PET-OMAD-S (machine-learned potential) run on HfWO5 (Pmn21, No. 31), [001] axis strained by -1.5%, remaining dimensions unchanged finished: total energy per atom referenced to zero strain = 2.853 meV/atom, uniaxial stress (tension positive) = -4.333 GPa